Simulation summary

DFT (r2SCAN) run on tetragonal AlZn2Hf(111) slab [P4/mmm, #123] finished: surface energy = 1.9 J/m²
DFT (r2SCAN) run on rhombohedral Fe16ZrHf3Sc4(11-20) slab [R3m, #160] finished: surface energy = 2.4 J/m²